{"formula": "α-cristobalite SiO2(101) with 4.9 single silanols per nm²", "case": "band of the O-H stretch of weakly hydrogen-bonded OH bonded to Si (2 modes per cell) at the reacting site after the step O-SiMe3* + HfCl4 → O-HfCl3* + SiMe3Cl (earlier: SiMe3(NMe2) binds at O-H and loses NMe2 as HNMe2), 1.6 nm² cell", "xc": "DFT-PBEsol", "remark": "the product may have lower forms", "average bond length for the stretching mode [Å]": 0.978}
{"formula": "β-Si3N4(0001) with 6.0 NH2 and 6.0 NH per nm²", "case": "band of the N-H stretch of hydrogen-bonded NH2 bonded to Hf and Si (one mode per cell) at the reacting site before the step N-HfCl3* + N2H4 → N-HfCl2(NHNH2)* + HCl (earlier: HfCl4 binds at N-H and loses Cl as HCl), 1.5 nm² cell", "xc": "r2SCAN+rVV10", "average bond length for the stretching mode [Å]": 1.026, "Cartesian force constant of the bonded pair projected onto the bond axis [eV/Å²]": 36.2, "d_HB(H···Cl) [Å]": 2.21}